{"formula": "Ba5CaSi2O2", "sg": "Imm2", "xc": "HLE16", "hole effective mass m_h* harmonically averaged over directions [m0]": 0.393}
{"formula": "SrCa2O3", "sg": "Immm", "xc": "r²SCAN+D4", "hole effective mass m_h* harmonically averaged over directions [m0]": 1.241}
{"formula": "HfSi5C6", "sg": "#146", "xc": "LAK", "hole effective mass m_h* harmonically averaged over directions [m0]": 1.068}
{"formula": "NaC2O2", "sg": "C2/m", "xc": "DFT-PBEsol", "remark": "doubtful", "hole effective mass m_h* harmonically averaged over directions [m0]": 2.764}
{"formula": "YHBr2", "sg": "#194", "xc": "r²SCAN+D3(BJ)", "hole effective mass m_h* harmonically averaged over directions [m0]": 1.748}
{"formula": "CdCuCsS2", "sg": "#67", "xc": "DFT-PBEsol", "remark": "doubtful", "hole effective mass m_h* harmonically averaged over directions [m0]": 1.260}
{"formula": "Ac3LiNa2Sb3H3", "sg": "#155", "xc": "DFT-PBEsol", "hole effective mass m_h* harmonically averaged over directions [m0]": 0.766, "G_H [GPa]": 34.18, "VRH Young's modulus [GPa]": 84.49, "highest phonon frequency at q = 0 for the cell used in the calculation [cm^-1]": 891.1, "mixing enthalpy with respect to P3m1 LiAcSbH and P3m1 NaAcSbH [meV per atom]": 0.962, "Poisson's ratio ν_H in the Hill approximation": 0.236}
{"formula": "PbSnSi2O8", "sg": "#12", "xc": "v2-sregTM", "hole effective mass m_h* harmonically averaged over directions [m0]": 1.456}
{"formula": "Li4BaSb2", "sg": "R-3m", "xc": "DFT-PBEsol", "hole effective mass m_h* harmonically averaged over directions [m0]": 0.318, "G_H [GPa]": 24.48, "VRH Young's modulus [GPa]": 58.23, "elastic modulus C11 [GPa]": 73.37, "elastic modulus C12 [GPa]": 13.00}
{"formula": "Sn3AsO4F3", "sg": "#146", "xc": "r²SCAN+rVV10", "hole effective mass m_h* harmonically averaged over directions [m0]": 3.168}
{"formula": "Cs2TeSOF4", "sg": "#8", "xc": "r²SCAN+D4", "remark": "doubtful", "hole effective mass m_h* harmonically averaged over directions [m0]": 4.613}
{"formula": "Li2TeSeO6F2", "sg": "Cm", "xc": "rVV10", "remark": "doubtful", "hole effective mass m_h* harmonically averaged over directions [m0]": 5.633}
{"formula": "Hg2Cs2Br2I3Cl", "sg": "#6", "xc": "DFT-r2SCAN", "remark": "doubtful", "hole effective mass m_h* harmonically averaged over directions [m0]": 1.974}
{"formula": "Tl2SCl6", "sg": "#71", "xc": "r²SCAN+rVV10", "remark": "doubtful", "hole effective mass m_h* harmonically averaged over directions [m0]": 1.950}
{"formula": "Al3NPAs", "sg": "#44", "xc": "DFT-PBEsol", "remark": "doubtful", "hole effective mass m_h* harmonically averaged over directions [m0]": 0.313}
{"formula": "W2MoN6", "sg": "#21", "xc": "BEEF-vdW", "remark": "doubtful", "hole effective mass m_h* harmonically averaged over directions [m0]": 0.743}